## hexagonal GaN, iron–vacancy complex (FeGa–VN), charge +3, spin 5/2, about C3v symmetry, nucleus: Ga with 4 N at 1.93 to 2.08 Å, 4.41 Å from the atom with the most spin
DFT-HSE06 results
remark: the isotropic part lacks core polarization
⁶⁹Ga A-tensor eigenvalue of least magnitude: 7.03 MHz
intermediate-magnitude principal value of the ⁶⁹Ga hyperfine tensor: 7.03 MHz
largest-magnitude principal value of the ⁶⁹Ga hyperfine tensor: 13.2 MHz

## InGaZnO4 (P2/m), interstitial O, Ga and Zn ordered in rows, charge -1, spin 1/2, about Cs symmetry, nucleus: Ga with 5 O at 1.82 to 2.09 Å, 3.35 Å from the atom with the most spin
DFT-HSE06 results
remark: this charge is never the stable one; the state is in doubt; the isotropic part lacks core polarization
⁶⁹Ga A-tensor eigenvalue of least magnitude: -54.6 MHz
intermediate-magnitude principal value of the ⁶⁹Ga hyperfine tensor: -62.3 MHz
largest-magnitude principal value of the ⁶⁹Ga hyperfine tensor: -62.9 MHz